HfO2/SiO2/Si(001), O atom (bonded to 2 Si at 1.64 to 1.66 Å with an angle of 140°; 5.8 Å from the defect's centre; 1.0 Å into the amorphous SiO2 from the Si/SiO2 interface at the channel's upper face) at interstitial H (charge +1; 0.9 Å into the Si from the Si/SiO2 interface at the channel's upper face) in a stack / r²SCAN ΔSCF on HSE06 geometries (remark: atoms' shifts narrowly missed their lab check; one small model of the interface) / O 1s binding energy shift with respect to the average peak position within the amorphous SiO2 on top of the channel without the defect: -0.44 eV
Re [P63/mmc], slip by 1/3[-1-123] on (11-22) / RPBE on r²SCAN geometries (remark: not checked against measurements) / γus (normal relaxation only): 2763 mJ/m²
organosilicate glass (SiCOH) with CH3/Si = 1/3 (Si30C10O55H30 model), reaction Si-CH3 + H2O → Si-OH + CH4 of one molecule with one Si-CH3 bond, scissile bond of 1.83 Å chosen to give a low-energy transition structure, attacked Si center bearing 3 O and 1 C, departing C bearing 3 H and 1 Si, angled 110°, 111° and 112° from that bond / PBE0-D3(BJ) on r²SCAN+rVV10 geometries (remark: not checked against measurements; the glass is a bond-switching model) / energy of the molecular precursor state relative to the gas-phase molecule plus the empty glass: 0.10 eV
reaction of adsorbed cyclo[C(CC)CHCH(O)CHCHCH] with adsorbed O to adsorbed cyclo[C(CC)CCH(O)CHCHCH] and OH on Mo(111) / r²SCAN+rVV10//rev-vdW-DF2 (remark: not checked against measurements) / ΔE of reaction with adsorbates at infinite separation: 0.26 eV
SiO2(101) (α-cristobalite, single SiOH: 4.9 nm⁻²), surface O atom (bonded to Si, and to Zn of the adsorbate; 0.3 Å below the adsorbate-free surface's top heavy atom) beside the adsorbed product of the step Zn-O-H* + HfCl4 → Zn-O-HfCl3* + HCl (earlier: ZnMe2 binds at O-H and loses Me as CH4, then H2O replaces the grafted group's Me with OH, releasing CH4), coverage 0.61 × 10¹⁴ cm⁻² / r²SCAN+rVV10 (remark: the product may have lower forms) / bond length d(O-Si): 1.59 Å / surface–adsorbate O–Zn bond length: 1.80 Å
HNMe2 adsorbed on hydroxylated wurtzite ZnO(10-10), with 3.0 terminal OH, 3.0 bridging OH and 3.0 H2O per nm², molecularly adsorbed at 0.75 per nm² / ωB97M-V//r²SCAN+rVV10 (remark: not checked against measurements) / E_slab+ads − E_slab − E_ads,free: -0.65 eV
a-In–Ga–Zn–O with cation ratio In:Ga:Zn = 3:1:1, O atom (bonded to 3 In at 2.03 to 2.15 Å), quenched sample no. 4, free of defects / r²SCAN with semicore states (remark: such values missed their lab check; a learned potential made the glass) / ¹⁷O C_Q: 5.37 MHz
In-Zn-O in the amorphous phase (In:Zn at. ratio 1:1), O atom (bonded to 2 In and 2 Zn; 2.56 Å from the defect) at an O vacancy holding two H (charge +2; as one H on metal and a hydroxyl; the missing O was bonded to 4 In; nearest metals In at 1.9 Å, In at 2.2 Å, In at 2.3 Å, In at 2.3 Å and Zn at 3.5 Å) / r²SCAN (remark: such values missed their lab check; a learned potential made the glass) / ¹⁷O C_Q: -2.10 MHz / EFG asymmetry parameter η: 0.45
gas-phase reaction Nb(NtBu)(OEt)3 → Nb(NtBu)(OEt)2 + OEt / ωB97M-V//PBE0-D3(BJ) (remark: not checked against measurements) / ΔH_diss(298 K) of the bond: 435.8 kJ/mol / reaction Gibbs free energy at 298 K and 1 bar: 375 kJ/mol / reaction Gibbs free energy at 500 K and 1 bar: 331 kJ/mol / reaction Gibbs free energy at 700 K and 1 bar: 287 kJ/mol
bromellite (BeO), defect pair of a fluorine atom occupying an oxygen lattice site and a hydrogen interstitial, lowest-energy configuration for each charge state / HSE06 (remark: the pair may not be bound; not checked against measurements) / algebraically smallest eigenvalue of Pij, the elastic dipole tensor, in the +2 charge state with EF at the valence-band edge (positive if the crystal expands): 4.8 eV / middle principal elastic dipole moment at charge +2, Fermi level at VBM (sign convention: positive expands the crystal): 6.8 eV / highest elastic dipole principal value for the defect with charge +2, Fermi level at the top of the valence band (expansion positive): 20.7 eV
adsorbate-free Rh(111), surface Rh atom (bonded to 9 Rh, and to Si of the adsorbate; 0.1 Å above the adsorbate-free surface's top heavy atom) beside reacted SiMeCl3 (split into CH3Cl2Si (on Rh) and Cl (on Rh)), coverage 1.01 × 10¹⁴ cm⁻² / RPBE ΔSCF on r²SCAN+rVV10 geometries (remark: its lab check passed, but had no case like this; other products may be lower) / binding energy of the Rh 3d5/2 photoemission line (zero at the Fermi level, calibrated using one measured line): 307.16 eV / binding energy offset of the rhodium 3d5/2 photoemission peak from the substrate's own peak: -0.06 eV
hydroxylated monoclinic HfO2(-111), with 2.3 terminal OH and 2.3 bridging OH per nm², surface O atom (bonded to 3 Hf, and to Hf of the adsorbate; 1.2 Å below the adsorbate-free surface's top heavy atom) beside the adsorbed product of the step O-Hf(NEtMe)3* + O3 → O-Hf(NEtMe)2(NMeCHMe-OOOH)* (earlier: Hf(NEtMe)4 binds at O-H and loses NEtMe as HNEtMe), coverage 0.76 per nm² / PBEsol ΔSCF on r²SCAN+rVV10 geometries (remark: its lab check passed, but had no case like this; the product may have lower forms) / O 1s XPS binding energy referred to the vacuum level of the surface before adsorption and calibrated to a single measured peak: 535.33 eV / binding energy offset of the oxygen 1s photoemission peak from the substrate's own peak: -0.02 eV
the reaction Al(CH3CH(CH2)CH3)2(CH3)* → Al(CH3CH(CH2)CH3)(CH3)* + CH3CH(CH2)CH3* on Al-terminated γ-TiAl(110) / harmonic transition-state theory on rev-vdW-DF2 (remark: this method missed its lab check on barriers) / log10 of the forward rate constant in s⁻¹ at 200 °C: 11.8 / log10 of the forward rate constant in s⁻¹ at 300 °C: 12.1 / log10 of the forward rate constant in s⁻¹ at 400 °C: 12.2 / log₁₀(k_−1/s⁻¹), reverse step, per site with θ = 1 for each reacting adsorbate, T = 300 °C: 9.3 / reactive sticking coefficient at 300 °C (log10): 0.0
Fe on S's site in free-standing monolayer 2H-WS2 / r²SCAN+rVV10 / stable defect charge q (EF = midgap): 0.00 e
the reaction NH3* → NH2* + H* on Ru(0001) precovered with 2.9 tmm per nm², 1.02 nm² cell, tmm: trimethylenemethane / harmonic transition-state theory on optB88-vdW//rev-vdW-DF2 (remark: the same calculation in rev-vdW-DF2 missed its lab check on clean surfaces' barriers) / log10 of the forward rate constant in s⁻¹ at 200 °C: 4.1 / log10 of the forward rate constant in s⁻¹ at 300 °C: 5.7 / log10 of the forward rate constant in s⁻¹ at 400 °C: 6.9 / log₁₀(k_−1/s⁻¹), reverse step, per site with θ = 1 for each reacting adsorbate, T = 300 °C: 1.2 / log10 γ (reaction probability per gas-phase collision with the surface, no blocking by the layer, 300 °C): -9.5
reaction H2O* → OH* + H* on Si-terminated CoSi2(111) precovered with 5.4 SiCl per nm², supercell area of 1.12 nm² / harmonic transition-state theory on r²SCAN+rVV10//rev-vdW-DF2 (remark: the same calculation in rev-vdW-DF2 missed its lab check on clean surfaces' barriers) / log10 of the forward rate constant in s⁻¹ at 200 °C: 10.6 / log10 of the forward rate constant in s⁻¹ at 300 °C: 11.0 / log10 of the forward rate constant in s⁻¹ at 400 °C: 11.3 / log₁₀(k_−1/s⁻¹), reverse step, per site with θ = 1 for each reacting adsorbate, T = 300 °C: 4.3
amorphous Si2N2O (1.7 NH2/nm², 3.4 OH/nm², 3.4 NH/nm²), MoCl5 adsorbed on a full inhibitor layer of (dimethylamino)trimethylsilane (bound by SiMe3(NMe2) + H* → SiC3H9* + C2H7N; 2.5 per nm²), surface cell area 1.18 nm² / r²SCAN+rVV10 (remark: not checked against measurements; one patch of a glass that a learned potential made; the slab has a lower form) / adsorption energy of the intact molecule, negative when bound: -0.58 eV
copper segregated at the Ru(0001)∥N-terminated wz-AlN(000-1) coincidence interface, solute coverage 1 atom per 0.76 nm², 4:3 coincidence cell, 30° rotation, AlN strained 0.5% and 0.5% / RPBE (remark: not checked against measurements; an idealized interface, with no sites tried inside the AlN) / impurity segregation energy from substitutional solution in bulk ruthenium, energetically most favourable site (negative if bound): -0.64 eV
Cu(100) with 8.9 F per nm² on its terrace, etch step *CuF + *F → CuF2(g) (the Cu is an adatom, and takes F from the terrace), 1.01 nm² cell / r²SCAN+rVV10 (remark: the open-shell product is less sure) / ΔZPE of reaction with the products at infinite separation: -0.01 eV
Ti(0001) substrate with a pseudomorphic Mo coating / r²SCAN+rVV10 / lower in-plane principal strain of the pseudomorphic layer, reference its own bcc (110) (tensile +): -6.8 % / higher principal coherency strain in the film, against its own bcc (110) (positive if tensile): 14.1 % / film strain from lattice misfit, fcc (111) at the same volume per atom as the unstrained state (positive for tension): 4.6 %
Rh(acac) + NH3 → RhH(acac)(NH2) (oxidative addition, gas phase), acac: acetylacetonate / CCSD(T)//ωB97X-D3(BJ) (remark: the same calculation in ωB97M-V missed its lab check on activation energies; a ground state's spin is unsure; its basis overbinds saddles with such heavy atoms, so the barrier is probably too low) / activation enthalpy at 298 K relative to the separated reactants on the singlet surface: -35.0 kJ/mol
gaseous MoClBr⁺, cation of: bromochloromolybdenum / ωB97M-V//ωB97X-D3(BJ) / spin multiplicity of the ground state: 4
α-AlF3(11-20) surface, reaction Al(acac)3* → Al vacancy + Al(acac)3(g) at a top Al atom (originally bonded to 5 F), 1.39 nm² supercell / HSE06-D3(BJ)//r²SCAN+rVV10 (remark: not checked against measurements; a state may be metastable) / E_des(etch product): 4.09 eV
gas-phase reaction CoI(CO)4 → Co(CO)4 + I / a collision-limit estimate on r²SCAN-D4//PBE0-D3(BJ) (remark: not checked against measurements) / upper limit of log10 k∞ (k∞ in s⁻¹) at 200 °C: -0.3 / upper limit of log10 k∞ (k∞ in s⁻¹) at 300 °C: 2.7 / upper limit of log10 k∞ (k∞ in s⁻¹) at 400 °C: 4.9
CH3CCH* on Al/Sc-terminated Al3Sc(111) / optB88-vdW//rev-vdW-DF2 (remark: the same calculation in rev-vdW-DF2 missed its lab check on binding energies) / adsorption free energy in the harmonic approximation at 200 °C and 10 Pa: -0.96 eV / adsorption free energy in the harmonic approximation at 300 °C and 10 Pa: -0.70 eV / adsorption free energy in the harmonic approximation at 400 °C and 10 Pa: -0.44 eV
ionizing electron–Pt(PF3)2 collision producing Pt(PF3) + PF3⁺ + 2e in the gas phase / B2GP-PLYP-D3(BJ)//ωB97X-D3(BJ) (remark: not checked against measurements) / thermodynamic threshold (T = 0 K): 13.21 eV
F interstitial in amorphous InGaZnO4 (cooling rate 3 K/ps), fluoride site at q = -1, F–Ga bond lengths 2.00 and 2.05 Å, Fermi level at the CBM, referenced to ½F2 / HSE06 (remark: a learned potential made the glass; not checked against measurements; one site in one model) / charged-state formation energy (q = -1): -2.85 eV
amorphous Al3O3N, reaction Al-N + H2O → Al-OH + H-N of one molecule with one Al-N bond, at one 1.87 Å bond picked for a low transition state, with the attacked Al bonded to 2 O and 2 N, and the leaving N to 4 Al at angles of 82°, 110° and 156° to the bond / r²SCAN on r²SCAN+rVV10 geometries (remark: the same calculation in r2SCAN+rVV10 missed its lab check on reaction energies; a learned potential made the glass; other bonds change too; the search is unsure in glasses with a metal) / ΔE_rxn (vs. free molecule + empty glass, negative = favourable): -0.10 eV
gas-phase reaction W(OEt)6 → W(OEt)5 + OEt / a collision-limit estimate on PBE0-D3(BJ) (remark: not checked against measurements) / upper limit of log10 k∞ (k∞ in s⁻¹) at 200 °C: -11.7 / upper limit of log10 k∞ (k∞ in s⁻¹) at 300 °C: -6.0 / upper limit of log10 k∞ (k∞ in s⁻¹) at 400 °C: -2.0
La2Si2O7 in non-crystalline form, reaction La-O + HF → La-F + H-O of one molecule with one La-O bond, at one 2.36 Å bond picked for a low transition state and for a low product, with the attacked La bonded to 7 O, and the leaving O to 3 La at angles of 109° and 110° to the bond, in the product / r²SCAN+rVV10 (remark: a learned potential made the glass; other bonds change too; the molecule falls apart with no barrier; the attacked bond doesn't fully break) / internuclear distance r between the attacked lanthanum and the leaving oxygen: 2.58 Å / d(La–F) between the attacked atom and the F from the molecule: 2.39 Å / separation between the incoming molecule's F and the transferred H: 2.89 Å / distance between the leaving-group oxygen and the transferring hydrogen: 0.98 Å
the aqueous conversion of [TiF2(OH)3(H2O)]⁻ (distorted octahedral, singlet) to [TiF2(OH)3]⁻ (trigonal bipyramidal, singlet), balanced by liquid water / PBE0-D3(BJ)/SMD//B3LYP-D4 with no outer waters (remark: not checked against measurements) / standard Gibbs free energy change at 25 °C: -19.3 kJ/mol
clean tungsten (110) surface, reaction C3H9Si* + H2O → C3H10OSi + H* at a full inhibitor layer of chlorotrimethylsilane (bound by SiMe3Cl → SiC3H9* + Cl*; 2.0 per nm²), surface cell area 1.48 nm² / r²SCAN+rVV10 (remark: this method missed its lab check on layers' densities and losses; a higher saddle may lie on the way; includes a rearrangement of the surface) / transition-state energy relative to the adsorbed state: 0.66 eV